Calculated properties

Crystal  Space group  Case  Method  Result
monoclinic Cu2BaSiSe2Te2  C2  -  DSH  calculated Eg 2.30 eV
trigonal Cd3MgTe4  P3m1  -1% uniaxial strain along [1-100]  DFT-r2SCAN  calculated lowest direct bandgap 1.475 eV